Hf3TiO8 (P-42m), on the lattice of Hf3ZrO8 by DFT-PBEsol (remark: doubtful) => hole mass (harmonic mean over directions) 2.551 m_e
TaSbV2O10 (P4, no. 75), +1.6% biaxial strain in the (001) plane by RPBE (remark: doubtful) => hole mass (harmonic mean over directions) 1.933 m_e